ordered Ge0.125Si0.875 (space group R-3m); HSE06; theoretical min. direct gap: 1.93 eV; theoretical band gap with SOC: 0.96 eV; D_calc: 2.74 g/cm³
MgC2 (space group P42/mnm); r²SCAN+rVV10; rigidity modulus: 29 GPa; Young modulus: 79 GPa
Sc2WO6 (space group Pbcn); r²SCAN; formation energy from the elements: -3.21 eV/atom
Y2KPS2 (space group P-3m1); HSE06; theoretical band gap: 1.54 eV
Sr5CsN10 (space group Cmme); r²SCAN+rVV10; total magnetic moment per atom: 0.00 μB per atom
BiZr31O64 (space group I-4m2); r²SCAN; D_calc: 6.17 g/cm³; energy above the convex hull of competing phases: 34 meV/atom; cohesive energy of the solid: 7.38 eV/atom
Pt3Ni2La (space group P6/mmm); r²SCAN (remark: the magnetic order is undecided); maximum local magnetic moment: 0.39 μ_B; μ_0M_s: 0.00 T; absolute DOS spin polarization at EF: 0.00 %; energy advantage of parallel spin alignment over the best alternative arrangement: -2 meV per magnetic atom
In2Rh (space group P4/mmm); r²SCAN; rigidity modulus: 47 GPa; Young modulus: 124 GPa
Bi2Zr10CaSrN5 (space group Imm2); r²SCAN; formation energy from the elements: -1.27 eV/atom
Mn2CaP2 (space group P-3m1), H_{i}; r²SCAN; H–host binding energy for a single guest atom: -0.56 eV; excess volume of the cell with one added H atom over the pristine cell: -0.6 Å³; change in the cell's net magnetic moment due to a single hydrogen interstitial: 1 μ_B
Zn6Pd2Rh6Te (space group P-4m2); r²SCAN; D_calc: 10.31 g/cm³; energy above the convex hull of competing phases: 66 meV/atom; cohesive energy of the solid: 3.87 eV/atom; Fermi-level density of states: 0.37 per eV per atom
Ca15Rh(O2)16 (space group C2); r²SCAN; formation energy from the elements: -1.96 eV/atom
TiHf2Si4SbSe (001) (space group Amm2); r²SCAN (remark: on the second side of (001), next to Hf and Se); r2SCAN activation energy for H2 dissociation from the gas phase: 1.99 eV; transition-state energy ETS for dissociative adsorption of H2 (r²SCAN): 1.99 eV; r²SCAN co-adsorption energy of adjacent H2 fragments: 1.69 eV
Heusler Ni2LiGe; r²SCAN; formation energy from the elements: -0.32 eV/atom
KBaB3O6 (space group P6322); r²SCAN; theoretical min. direct gap: 5.01 eV
Sn2ZnBeAs4 (211) (space group I-4); r²SCAN; specific surface energy: 0.74 J m⁻²
GeAs2O7 (space group P21); G0W0 from r²SCAN (with r²SCAN's spin-orbit coupling added); theoretical lowest direct G₀W₀ quasiparticle gap including SOC: 5.94 eV; theoretical difference between the direct and fundamental band gaps (G0W0+SOC): 0.00 eV
Hf3Au4O8 (space group R-3m); HSE06; theoretical band gap: 2.60 eV
Ta12Y4O35Se (space group P1), nonmagnetic calculation; r²SCANh; theoretical band gap: 2.72 eV
MoSeS (space group P3m1), (0001) surface; r²SCAN+rVV10; specific surface energy: 0.20 J m⁻²
ScYO3 (space group R3c); HSE06; formation energy from the elements: -3.69 eV/atom
Ta11Se2S3 (space group C2/m); r²SCAN+rVV10; volume: 17.6 Å³ per atom
Tl5Zr8C6 (space group P2/m); r²SCAN; volume: 18.4 Å³ per atom
ordered Ga0.5Al0.5Te (space group R3m); r²SCAN+rVV10; K0: 26 GPa